DFT results

optB88-vdW run on trigonal Rh2CuAl3 (P3m1) finished: volume per atom = 14.6 Å^3/atom
MACE-MPA-0 (machine-learned potential) run on rhombohedral Ga2Al2P3Sb (R3m) finished: volume per atom = 22.8 Å^3/atom
vdW-DF3-opt1 run on tetragonal AgCd2GaSe4 (I-42m) finished: volume per atom = 26.4 Å^3/atom
hybrid DFT (HSE06) run on orthorhombic Ga3AlAs2Sb2 (Pmm2), biaxially strained by +1.6% in the (100) plane finished: volume per atom = 26.5 Å^3/atom